compound, symmetry, system, theory, remark, result, expt.
Ca2MgZn4Al3, C222, "Si substituting for Al (5-fold site), 1 in 9", HSE03, -, density of states within about 0.4 eV of the Fermi level 0.354 states/eV per atom, -
N2 Sc2 Zr1, R-3m, "indium on the scandium site, substituted fraction x = 1/14", r2SCAN+SOC, -, density of states within about 0.4 eV of the Fermi level 0.495 states/eV per atom, -
(110) Ag1 Pd2 Sn1 surface, Fm-3m, film 9.0 angstroms in thickness, rev-vdW-DF2, doubtful: it includes the strain energy of another functional's geometry, surface energy 1.07 J/m2, -
Cu3Au-type Pt₃Sn, -, "silicon on the tin site, Si doping level: 25%", r²SCAN, -, density of states within about 0.4 eV of the Fermi level 0.271 states/eV per atom, -
TiGa, I41/amd, "(001) surface, 19.2 Å film", SCAN+rVV10, -, calculated band gap 0.00 eV, -
Cu1 Ge1 Ti1, Pnma, -, r2SCAN+SOC, -, density of states within about 0.4 eV of the Fermi level 0.588 states/eV per atom, -
Al2 Cu1 Pd1, Fm-3m, "gold on the palladium site, substituted fraction x = 1/8", WC, doubtful: it includes the strain energy of another functional's geometry, substitution energy 1.24 eV, -
Al5 Nb1 Ti2, I4/mmm, "indium on the aluminum site (next to 8 Al and 4 Nb), substituted fraction x = 1/25", mBEEF, doubtful: it includes the strain energy of another functional's geometry, substitution energy 0.79 eV, -
Ag1 Au7 In2 Sn2, C2/m, "gallium on the tin site, substituted fraction x = 1/4", HSE06, doubtful: it includes the strain energy of another functional's geometry, substitution energy 0.18 eV, -
S4 Se2 Sn2 Ta1, -, two-dimensional structure, vdW-DF2, -, density of states within about 0.4 eV of the Fermi level 0.285 states/eV per atom, -
RbK3In4Sb4H4, R3m, -, HSE06, -, calculated band gap 1.44 eV, -
Cr2 O4 Ti1, C2/c, -, r2SCAN+rVV10, doubtful: it relaxed to a cell whose proportions differ from the given one's by over 8%, calculated widest gap near the Fermi level 0.839 eV; calculated gap between filled and empty levels 0.839 eV, -
(110) B2 LaAg surface, -, film 15.9 angstroms in thickness, HSE06, -, work function 2.84 eV, -
Ca1 Pt1 Sb1, Pnma, "silicon on the antimony site, substituted fraction x = 1/8", r²SCAN, -, lattice constant a 7.364 Å; lattice constant b 4.564 Å; lattice constant c 7.832 Å; mean distance from the doped site to its 4 nearest neighbours 2.484 Å; change in volume per atom -1.801 %, -
(010) Rh5 W1 surface, Amm2, film 6.8 angstroms in thickness, r²SCAN, -, density of states within about 0.2 eV of the Fermi level 1.277 states/eV per atom, -
Al2 Ir1 Mo12 Ni1, Pmm2, "neutral vacant aluminum site (site 1 of 2), supercell of 32 atoms", r2SCAN+SOC, "doubtful: the average over energy may be far from the value at the Fermi level itself, and can even change the other way", density of states within about 0.4 eV of the Fermi level 0.828 states/eV per atom, -
(110) Se1 Sn1 surface, I4/m, film 12.1 angstroms in thickness, HSE06, -, calculated smallest direct gap 1.855 eV, "bulk Se1 Sn1 (orthorhombic, Pnma): smallest direct gap 1.2 eV (300 K)"
(001) Al8 Ir2 V1 surface, Immm, film 5.5 angstroms in thickness, r2SCAN+SOC, -, surface energy 2.15 J/m2, -
Cd6 Hg1 S6 Te2 Zn1, P1, -, SevenNet-l3i5 (machine-learned potential), -, formation energy -0.52 eV/atom, -
(10-10) Pb1 S1 Se1 Sn1 surface, R-3m, film 4.8 angstroms in thickness, HSE06, doubtful: a label or description may not fit the structure that was computed, electron affinity 3.98 eV, -
(001) Fe3 Ni2 Pt4 surface, C2/m, film 7.6 angstroms in thickness, SevenNet-0 (machine-learned potential), -, surface energy 2.15 J/m2, -
Ba2Ca2P2O, I4/mmm, -, PBEsol, -, hole mass (harmonic mean over directions) 0.229 m_e, -
Ge4 Mn1 Se5, -, "(100)-oriented film, t ≈ 9 Å, outermost Ge atoms replaced with Pb", PBEsol, -, largest spin moment on one atom 4.072 μB, -
Al1 Ti7, Fm-3m, "neutral vacant aluminum site, Al-rich case, periodic cell with 32 atoms", HSE06, doubtful: it includes the strain energy of another functional's geometry, formation energy 3.89 eV, -
Pt2 Sn3, P6₃/mmc, -, HSE12s, -, density of states within about 0.4 eV of the Fermi level 0.258 states/eV per atom, -
Mg5Ni, P-62m, -, MN12-SX, -, density of states within about 0.4 eV of the Fermi level 0.349 states/eV per atom, -
(11-20) Co1 Cu1 Ru2 surface, P-6m2, film 7.8 angstroms in thickness, HSEsol, -, net magnetic moment 1.24 μB/atom, -
Cd5 Se6 Te2 Zn3, R3m, "magnesium on the zinc site (site 1 of 3), substituted fraction x = 1/9", MACE-MPA-0 (machine-learned potential), -, substitution energy -1.16 eV, -
Cd2 Mg2 S5 Zn1, Cm, "silver on the zinc site, substituted fraction x = 1/5", LDA, "doubtful: the moment doesn't fit the electron count, so bands are partly filled on this k-mesh", net spin moment of the cell 0.832 μB; largest spin moment on one atom 0.179 μB, -
LaHCl2, Cmcm, -, r²SCAN, -, calculated band gap 4.67 eV, -
Cd3Zn2S5, Imm2, "neutral Cd interstitial, 30-atom cell, from the pure elements", PET-MAD-S 1.6 (machine-learned potential), -, formation energy 3.38 eV, -
I2 S2 Zr1, C2/m, -, r2SCAN+D3(BJ), -, volume 31.6 Å³/atom, -